Calculated properties

crystal, space group, case, method, remark, result, expt.
Zr₃SiO, #63, -, DFT-PBEsol, -, lowest Γ-point phonon frequency excluding acoustic modes (imaginary reported as negative) 129.3 cm^-1, -
BaIrNiCu, R3m, -, DFT-PBEsol, -, atomic volume 20 Å^3/atom, -
Ba₃CoO₆, #12, -, SevenNet-0 (machine-learned potential), -, atomic volume 16 Å^3/atom, -
Ti3Ag4, I4/mmm, -, HISS, -, total magnetic moment per atom 0.1 μB per atom, -
bismuth iron oxide (BiFeO₃), #167, -, DFT-HSE06, -, total magnetic moment per atom 1.0 μB per atom, "BiFeO3 (perovskite): saturation moment per atom = 0.01 μB (in a saturating field, 5 K, weak ferromagnetism of canted antiferromagnet, epitaxial film, SQUID magnetometry)"
Ti₃Cu, #225, with the lattice vectors of Ti₃Ir, HSE12s, -, spin polarization ratio near the Fermi energy -3.93 %; largest single-site spin moment (m_max) 1.728 Bohr magnetons, -
cotunnite hafnium dioxide, #62, uniaxial strain ∥ [010]: -3%, DFT-r2SCAN, without LO-TO splitting, maximum zone-center phonon frequency (no LO-TO splitting) 715 cm^-1, "unstrained HfO2 (monoclinic, P21/c): highest zone-centre phonon = 774 cm⁻¹ (highest Raman-active mode, Raman spectroscopy)"
ScZrRu₂, #123, -, DFT-PBEsol, -, lowest Γ-point phonon frequency excluding acoustic modes (imaginary reported as negative) 130.0 cm^-1; basal-plane ρ_e-ph at 300 K 3.555 μΩ·cm; ρ_ph(300 K) along c 3.940 μΩ·cm; λ_ep 0.112; electronic MFP λ_e (T = 300 K) 33.89 nm, -